Calculated properties

wurtzite CdS in P63mc, Sb on S's site | DD-RSH-CAM | closest antimony–cadmium distance, charge state -1: 2.69 Å | off-center displacement of Sb (charge state -1): 0.02 Å